Computed values

At the G₀W₀@HSE06 level, triclinic AgMnF6 [P-1] shows a spin-conserving Eg^dir (G0W0/HSE06) of 4.25 eV, an exchange splitting of the conduction band minimum from G0W0 on top of HSE06 of 2.30 eV, a bandgap from single-shot GW on top of HSE06 of 4.18 eV and a VBM exchange splitting ΔEex (G₀W₀/HSE06) of 0.22 eV.
At the G₀W₀@HSE06 level, rhombohedral ZnNi4O8 [R-3m] shows a spin-conserving Eg^dir (G0W0/HSE06) of 1.65 eV, an exchange splitting of the conduction band minimum from G0W0 on top of HSE06 of 0.00 eV, a bandgap from single-shot GW on top of HSE06 of 1.64 eV and a VBM exchange splitting ΔEex (G₀W₀/HSE06) of 0.00 eV.